Crystal	Symmetry	Method	Remark	Static k value	experiment
Cd2SSe	Cm	PBE	doubtful	11.6	-
titanium orthosilicate	Cmmm, #65	PBEsol	doubtful	103.2	Ti0.5Si0.5O2 (alloy): static permittivity = 23 (sol-gel film calcined at 600 C, 0.5 kHz to 13 MHz, approximate)
ZnMgS2	P-4m2, #115	PBE	-	8.0	-
GaInScN3	P3m1, #156	PBEsol	-	46.9	-